Simulation summary

When Zn2SeTe in P-4m2 (+1% biaxial strain in the (100) plane) is calculated with PET-MAD-S 1.6 (machine-learned potential), the E(ε) − E(0) is 1.619 meV per atom and the average in-plane normal stress (+ tensile, − compressive) is 1.014 GPa.

We ran rigid-ion Morse (force field) on SnGeO4 in Pmn21, no. 31 (uniaxially strained by +1.5% along [100]) and found that its E(ε) − E(0) is 2.580 meV per atom and its axial stress under uniaxial loading (tensile positive) is 5.149 GPa.

When W6Ta in Fmmm, no. 69 (+2% equibiaxial strain in (010)) is calculated with SevenNet-l3i5 (machine-learned potential), the E(ε) − E(0) is 13.80 meV per atom and the average in-plane normal stress (+ tensile, − compressive) is 6.632 GPa.

When GaScN2 in R-3m, no. 166 (+1% equibiaxial strain in (10-10)) is calculated with r2SCAN meta-GGA, the E(ε) − E(0) is 2.493 meV per atom and the average in-plane normal stress (+ tensile, − compressive) is 3.879 GPa.

When Ni3PtGeSi3 in Pm, no. 6 (uniaxially strained by -1.2% along [010]) is calculated with MACE-MPA-0 (machine-learned potential), the E(ε) − E(0) is 0.416 meV per atom and the axial stress under uniaxial loading (tensile positive) is -0.832 GPa.

We ran PET-OMAD-S+D3(BJ) (machine-learned potential) on Zn3CdO4 in P3m1, no. 156 (uniaxially strained by +1.5% along [0001]) and found that its E(ε) − E(0) is 1.205 meV per atom and its axial stress under uniaxial loading (tensile positive) is 2.129 GPa.

When In3GaSe3S in P3m1 (-1.5% biaxial strain in the (0001) plane) is calculated with PET-OMat-S+D3(BJ) (machine-learned potential), the E(ε) − E(0) is 3.407 meV per atom and the average in-plane normal stress (+ tensile, − compressive) is -1.348 GPa.

When ScGaAl2N4 in Cm (-1.5% uniaxial strain along [010]) is calculated with PET-MAD-S 1.6 (machine-learned potential), the E(ε) − E(0) is 2.212 meV per atom and the axial stress under uniaxial loading (tensile positive) is -4.093 GPa.

We ran PET-OMAD-S (machine-learned potential) on tiemannite (HgSe) (under biaxial strain of +4.5% in the (001) plane, other dimensions fixed) and found that its E(ε) − E(0) is 34.15 meV per atom and its average in-plane normal stress (+ tensile, − compressive) is 3.818 GPa.

When NaOH in R3m, no. 160 (under +0.75% shear between [0001] and [11-20]) is calculated with AM05, the E(ε) − E(0) is 0.046 meV per atom and the stress in shear is 0.194 GPa.

We ran PET-OMAD-S (machine-learned potential) on TaNO in C2/m, no. 12 (-1.6% equibiaxial strain in (001)) and found that its E(ε) − E(0) is 10.40 meV per atom and its average in-plane normal stress (+ tensile, − compressive) is -7.904 GPa.

When Ga3P2As in P3m1, no. 156 (under +3.6% shear between [1-100] and [0001]) is calculated with PET-OMat-S (machine-learned potential), the E(ε) − E(0) is 3.610 meV per atom and the stress in shear is 1.484 GPa.

We ran PBE+D4 on sinoite (Si2N2O) (+3.6% equibiaxial strain in (010)) and found that its E(ε) − E(0) is 30.65 meV per atom and its average in-plane normal stress (+ tensile, − compressive) is 11.46 GPa.

When quartz (SiO2) in P3221, no. 154 (under biaxial strain of +2% in the (0001) plane, other dimensions fixed) is calculated with PBEsol+D3(BJ), the E(ε) − E(0) is 2.627 meV per atom and the average in-plane normal stress (+ tensile, − compressive) is 1.642 GPa.

We ran MACE-MPA-0 (machine-learned potential) on InSc6N7 in R-3m, no. 166 (-3% equibiaxial strain in (0001)) and found that its E(ε) − E(0) is 32.83 meV per atom and its average in-plane normal stress (+ tensile, − compressive) is -15.81 GPa.

When 21R-SiC (under +6.75% shear between [11-20] and [1-100]) is calculated with PET-MAD-S 1.6+D3(BJ) (machine-learned potential), the E(ε) − E(0) is 25.34 meV per atom and the stress in shear is 12.02 GPa.

We ran DFT (PBE) on Cd2CuMn in P4/mmm, no. 123 (under biaxial strain of +2.4% in the (001) plane, other dimensions fixed) (remark: doubtful) and found that its E(ε) − E(0) is 8.868 meV per atom.

We ran PET-MAD-S 1.6 (machine-learned potential) on ZnMg6O7 in R-3m, no. 166 (under biaxial strain of -2.25% in the (10-10) plane, other dimensions fixed) and found that its E(ε) − E(0) is 12.95 meV per atom and its average in-plane normal stress (+ tensile, − compressive) is -10.40 GPa.

When Ni2Co2GeSi3 in Pm, no. 6 (-1% equibiaxial strain in (001)) is calculated with GFN1-xTB (tight binding), the E(ε) − E(0) is 1.344 meV per atom and the average in-plane normal stress (+ tensile, − compressive) is -1.842 GPa.

When MoW3Ge3Si5 in Cm, no. 8 (uniaxially strained by +1.6% along [001]) is calculated with CHGNet 0.3.0 (machine-learned potential), the E(ε) − E(0) is 0.451 meV per atom and the axial stress under uniaxial loading (tensile positive) is 0.852 GPa.

When Nb2O5 in Pbam, no. 55 (-1.5% equibiaxial strain in (001)) is calculated with r2SCAN meta-GGA, the E(ε) − E(0) is 2.274 meV per atom and the average in-plane normal stress (+ tensile, − compressive) is -1.430 GPa.

We ran PET-MAD-S 1.6 (machine-learned potential) on Cd4TeSSe2 in P3m1, no. 156 (+1.5% equibiaxial strain in (0001)) and found that its E(ε) − E(0) is 3.090 meV per atom and its average in-plane normal stress (+ tensile, − compressive) is 1.101 GPa.

We ran MACE-MPA-0 (machine-learned potential) on Zn5Ni5CaSr in Cmm2, no. 35 (uniaxially strained by -1.5% along [100]) and found that its E(ε) − E(0) is 1.015 meV per atom and its axial stress under uniaxial loading (tensile positive) is -1.370 GPa.

When NbTa3As3P in C2, no. 5 (+0.8% equibiaxial strain in (001)) is calculated with DFT (PBE), the E(ε) − E(0) is 2.652 meV per atom and the average in-plane normal stress (+ tensile, − compressive) is 3.149 GPa.